HfZrSi2 (space group Cmmm) / DFT (PBE) / density of states within about 0.2 eV of the Fermi level 0.470 states/eV per atom
t-HfO2 / DFT (PBEsol) / elastic constant C11 402.3 GPa / elastic constant C12 244.9 GPa / elastic constant C13 70.79 GPa / elastic constant C33 341.4 GPa / elastic constant C44 30.20 GPa
Zr3Mo3CN5 (space group P3m1) / AM05 / density of states within about 0.4 eV of the Fermi level 0.537 states/eV per atom
AgInAsCl (space group P3m1) / DFT (r2SCAN) / volume 28.1 Å³ per atom